Computed values

When the Ba-Cu-Ga compound BaCuGa2 [Cmcm, no. 63] is calculated with LDA (remark: doubtful: it includes the strain energy of another functional's geometry), the formation enthalpy is -0.37 eV/atom.

We ran r²SCAN+SOC on the Mg-Ta-Pt-Zn compound MgTa2Pt4Zn [R-3m, no. 166] and found that its formation enthalpy is -0.58 eV/atom.

When Nb2Co4Al3 [P-3m1] is calculated with BEEF-vdW (remark: doubtful: it includes the strain energy of another functional's geometry), the formation enthalpy is -0.33 eV/atom.

When Cu2SiSe2S [Cmc21] is calculated with vdW-DF2, the formation enthalpy is -0.35 eV/atom.

We ran r²SCAN+D4 on CuInSbS4 [Imma, no. 74] and found that its formation enthalpy is -0.52 eV/atom.

We ran PBEsol on titanium niobium carbide (TiNbC) [P-3m1, no. 164] (P-3m1 ordering, 12% unlike pairs) and found that its formation enthalpy is -0.61 eV/atom.

When the Mg-Co-Zn compound MgCo4Zn3 [P4/mmm, no. 123] is calculated with MACE-MPA-0 (machine-learned potential) (remark: doubtful: it relaxed to a cell whose proportions differ from the given one's by over 8%), the formation enthalpy is 0.06 eV/atom.

We ran PBEsol on cerium copper hafnium nitride (CeCuHf2N4) [Cmcm, no. 63] and found that its formation enthalpy is -1.44 eV/atom.

We ran SevenNet-l3i5 (machine-learned potential) on the Mn-Pd-Au compound MnPd4Au [P-1, no. 2] and found that its formation enthalpy is -0.16 eV/atom.

We ran PET-OMat-S (machine-learned potential) on the Mn-Co-Al compound MnCo2Al4 [R-3m, no. 166] and found that its formation enthalpy is -0.45 eV/atom.

When the Zr-Ru-Cu-Al compound ZrRuCuAl [F-43m, no. 216] is calculated with MACE-MPA-0 (machine-learned potential), the formation enthalpy is -0.43 eV/atom.

We ran mBEEF on the Ba-Rh-Zn compound Ba2Rh2Zn [R-3m, no. 166] and found that its formation enthalpy is -0.37 eV/atom.

When mercury manganese telluride (HgMnTe2) [P3m1, no. 156] is calculated with PET-OMat-S (machine-learned potential) (remark: not the ground state), the formation enthalpy is -0.13 eV/atom.

When FePd2Ni [I4/mmm] is calculated with PET-OMat-S (machine-learned potential), the formation enthalpy is -0.07 eV/atom.

We ran HSE06 on BaGeF [R-3m] (remark: doubtful: it includes the strain energy of another functional's geometry) and found that its formation enthalpy is -2.27 eV/atom.

When scandium iron carbide (ScFeC2) [P4/nmm, no. 129] is calculated with PET-OMat-S (machine-learned potential), the formation enthalpy is -0.34 eV/atom.

Measurements on Ni3Sb (δ, Pmmn) find a formation enthalpy of -75.3 kJ/mol. We ran LDA on Ni3Sb [P63/mmc] (remark: doubtful: it includes the strain energy of another functional's geometry) and found that its formation enthalpy is -0.07 eV/atom.

When the Ba-Zn compound Ba2Zn3 [R-3m, no. 166] is calculated with vdW-DF (remark: doubtful: it includes the strain energy of another functional's geometry), the formation enthalpy is -0.18 eV/atom.

We ran SevenNet-l3i5 (machine-learned potential) on Y4SbTe3 [Cmmm, no. 65] and found that its formation enthalpy is -1.33 eV/atom.

We ran MACE-MPA-0 (machine-learned potential) on the Fe-Ag-Al-Ga compound FeAg2Al3Ga3 [P-62m, no. 189] and found that its formation enthalpy is -0.10 eV/atom.

We ran LDA on the Nb-Ir-Rh compound Nb4Ir3Rh [Pmmm, no. 47] (remark: doubtful: it includes the strain energy of another functional's geometry) and found that its formation enthalpy is -0.48 eV/atom.

We ran LDA on Mn2CrTe6 [C2/m] (remark: doubtful: it includes the strain energy of another functional's geometry) and found that its formation enthalpy is -0.06 eV/atom.

We ran rev-vdW-DF2 on Al2InGaSe2S2 [P1] (remark: doubtful: it relaxed to a cell whose proportions differ from the given one's by over 8%) and found that its formation enthalpy is -0.70 eV/atom.

When strontium calcium manganese arsenide (SrCaMn8As4) [P2/m, no. 10] is calculated with MACE-MPA-0 (machine-learned potential), the formation enthalpy is -0.40 eV/atom.